Simulation summary

[r²SCAN+rVV10] CaY2Te2Se2 in P2/m: hull distance = 23 meV/atom, cohesive energy (E_coh) = 5.02 eV per atom, density = 4.79 g cm⁻³, energy of formation including the spin-orbit interaction = -1.967 eV per atom
[r2SCAN] AgAuGa4 in P4/mmm, tetragonal: unscreened free-carrier plasma energy ħω_p = 7.85 eV, lowest unscreened intraband plasma energy over electric-field directions = 7.69 eV, ħω of the lowest plasmon = 14.16 eV, −Re(ε)/Im(ε) at a wavelength of 633 nm = 0.05, solar absorptance of an opaque sample = 23 %, daylight transmission at 10 nm thickness = 10 %